Simulation summary

HSE06 hybrid DFT predicts that an O atom (bonded to 2 Si at 1.61 to 1.62 Å with an angle of 161°; 6.2 Å into the amorphous SiO2 from the interface) in a stack of amorphous Al2O3 film on amorphous SiO2 (remark: one small model of the interface) has a ground-state intrinsic atomic orbital (IAO) charge on the oxygen atom of -0.93 e. HSE06 hybrid DFT predicts that N_O in amorphous Ga-Zn oxide (Ga:Zn = 1:5) (4-site average, replaced O surrounded by 1 Ga and 3 Zn) (remark: a learned potential made the glass; not checked against measurements, and a related check on crystals missed; a single hole may be bound too weakly) has a correlation energy U including structural relaxation of 0.01 eV. r2SCAN meta-GGA predicts that SrNi5P3 [Cmcm] (r2SCAN structure, axes a < c < b) has an a-axis ρ₀λ figure of merit in the constant-mean-free-path approximation of 15.0 ×10⁻¹⁶ Ω m², a b-axis ρ₀λ figure of merit in the constant-mean-free-path approximation of 29.3 ×10⁻¹⁶ Ω m², a resistivity–mean free path product for transport along c, constant-λ approximation of 23.8 ×10⁻¹⁶ Ω m² and a resistivity scaling figure of merit ρλ (constant-λ approximation, from orientation-averaged σ) of 21.0 ×10⁻¹⁶ Ω m². B2GP-PLYP-D3(BJ)//ωB97X-D3(BJ) gives gaseous [LiH]2 (name: lithium hydride dimer) (remark: not checked against measurements) a vertical ionisation energy (VIE) of 8.24 eV and an adiabatic ionization energy (AIE) of 7.02 eV. r2SCAN+rVV10 predicts that the etch step (*N)2(*NH)SiF + HF(g) → (*N)(*NH)SiF2 + *NH (HF breaking the Si-N back bond (to *N)) on β-Si3N4(0001) (OH: 6.0 nm⁻², NH: 6.0 nm⁻²) (lateral cell size: 1.50 nm²) (remark: this method missed its lab check on barriers; the saddle may be that of another motion; the surface is metastable, as it has a lower form) has an activation energy from the adsorbed state of 1.19 eV, an ETS (relative to separated reactants) of 0.65 eV and a reverse barrier of 0.56 eV. r2SCAN ΔSCF predicts that interstitial H in MgO [Fm-3m] (charge -1, atom: Mg with 1 H at 1.76 Å and 6 O at 2.14 to 2.25 Å, 1.8 Å from the defect) (remark: such values missed their lab check, which had only other elements; the frozen core may make Mg's shifts 10 to 20% too large) has a Mg 2p binding energy shift with respect to the pristine bulk of -0.43 eV, a Mg 2p initial-state CLS vs. defect-free bulk of -0.36 eV and a final-state relaxation contribution to the Mg 2p BE shift from the perfect-lattice value of -0.07 eV. HSE06 on r2SCAN geometries gives an In atom (bonded to 6 O at 2.15 to 2.27 Å) in amorphous multicomponent oxide with In, Ga and Zn cations in a mole ratio of 10:1:1 (melt-quench model no. 1, without defects) (remark: such values missed their lab check, which had only other elements; a learned potential made the glass) a QCC C_Q for In-115 of 102 MHz. ωB97M-V//ωB97X-D3(BJ) predicts that the gas-phase dissociation Zr(SMe)4⁻ → Zr(SMe)3 + SMe⁻ (remark: not checked against measurements) has an E_diss at 0 K of 3.20 eV.